Computed values

crystal, case, theory, remark, result
Cl adatom layer on the Si-terminated (112) face of tetragonal-phase WSi2, supercell area of 1.24 nm², r2SCAN+rVV10//rev-vdW-DF2, "not checked against measurements; the surface itself rearranges; lies above a mixture of thinner and denser layers in rev-vdW-DF2; may be far too high, as forms that rebuild the surface were set aside", mean energy of formation per adsorbate from Cl2(g) at 11.3 per nm² -1.73 eV
inward diffusion of H at the Al/Ni-terminated NiAl(110) surface, "1.4 H atoms/nm², from its most stable site on the surface to that up to 2.15 Å deep", BEEF-vdW on rescaled rev-vdW-DF2 geometries, not checked against measurements, "E_a (overall, without ZPE) 1.27 eV"
reaction CH3CN* + O* → CH2CN* + OH* on the Cu(111) surface, -, rev-vdW-DF2, -, "d(C–H) at the transition state for the bond being cleaved 1.58 Å; transition-state H–O distance for the bond being formed 1.11 Å; ν_imag of the transition state (magnitude, slab frozen) 240 cm-1; net adsorbate charge at the transition state from Bader analysis -1.07 e; ZPE difference between transition state and initial state -0.13 eV"
the gas-phase reaction Se(OiPr)2 → Se(OH)(OiPr) + propene, -, PBE0-D3(BJ), not checked against measurements, "ΔH‡_298K for a single step 220.6 kJ/mol; S_TS − S_reactants at 298 K and 1 bar, single step 14 J/(mol K)"